We ran PBEsol on IrPtCuBe in P4/nmm and found that its density is 15.94 g/cm3 and its electronic DOS g(E<sub>F</sub>) is 0.79 per eV per atom.
As measured, Al2TiO5 (phase not stated) has a density of 3.67 g/cm³ (298 K, orthorhombic). When monoclinic Al<sub>2</sub>TiO<sub>5</sub> in #8 is calculated with r2SCAN, the density is 3.85 g/cm3, the decomposition energy (negative if stable) is 105 meV/atom and the E<sub>coh</sub> is 6.47 eV per atom.
We ran r2SCAN on Ti2Nb3S2 in I4/mmm and found that its density is 6.03 g/cm3, its decomposition energy (negative if stable) is 66 meV/atom, its E<sub>coh</sub> is 5.82 eV per atom and its electronic DOS g(E<sub>F</sub>) is 0.62 per eV per atom.
We ran r2SCAN on tetragonal La<sub>2</sub>YbS<sub>4</sub> in #122 and found that its density is 5.92 g/cm3, its decomposition energy (negative if stable) is 15 meV/atom and its E<sub>coh</sub> is 5.59 eV per atom.
We ran r2SCAN on hexagonal Mg<sub>2</sub>PdB<sub>2</sub> in #194 and found that its density is 4.77 g/cm3, its decomposition energy (negative if stable) is 101 meV/atom, its E<sub>coh</sub> is 4.28 eV per atom and its electronic DOS g(E<sub>F</sub>) is 0.26 per eV per atom.
We ran r²SCAN+rVV10 on rhombohedral La<sub>2</sub>Ge<sub>2</sub>Se in #166 and found that its density is 6.49 g/cm3, its decomposition energy (negative if stable) is 5 meV/atom, its E<sub>coh</sub> is 5.25 eV per atom and its electronic DOS g(E<sub>F</sub>) is 0.39 per eV per atom.
When monoclinic SbS<sub>2</sub> in #12 is calculated with r²SCAN+rVV10, the density is 4.27 g/cm3 and the E<sub>coh</sub> is 3.18 eV per atom.
In the lab, CaAl2 (Fd-3m) shows a density of 2.405 g/cm³ (X-ray density). We ran r2SCAN on C14 CaAl<sub>2</sub> in #194 and found that its density is 2.45 g/cm3, its decomposition energy (negative if stable) is 17 meV/atom, its E<sub>coh</sub> is 3.43 eV per atom and its electronic DOS g(E<sub>F</sub>) is 0.44 per eV per atom.